Calculated properties

- Ga₂Nb₅O₁₀ (space group Amm2, no. 38): DFT-r2SCAN formation energy -2.3 eV/atom
- BiBS₃ (space group R3̄, no. 148): HSE06+D3 formation energy -0.3 eV/atom
- Bi(TeO₃)I (space group Pnma, no. 62): r2SCAN+D4 formation energy -1.1 eV/atom
- Mn₂Fe₃Si₅ (space group P4/mnc, no. 128): DFT-r2SCAN formation energy -0.1 eV/atom
- CaLaAg₃ (space group Cmcm, no. 63): DFT-r2SCAN formation energy -0.3 eV/atom
- CoNi₂Pt₂ (space group R3̄m, no. 166): DFT-r2SCAN formation energy 0.0 eV/atom
- FeB-type YNi: DFT-r2SCAN formation energy -0.4 eV/atom
- Mg₅Nb₄O₁₅ (space group P3̄, no. 147): DFT-r2SCAN formation energy -3.0 eV/atom